PSe (C2/m) by hybrid DFT (HSE06) -> theoretical band gap 1.4 eV